Computed values

Crystal & Space group & Case & Theory & Lattice constant a [Å] & Lattice constant c [Å] & Density [g/cm³] & Mean distance to the nearest neighbour [Å] & Shortest distance from Ca to its first shell of neighbours [Å] & Longest distance from Ca to its first shell of neighbours [Å] \\
\hline
CaCdPb & P-62m & uniaxial [1-100] strain of +2% & DFT-PBEsol & 7.775 & 4.703 & 7.371 & 3.063 & 3.273 & 4.031 \\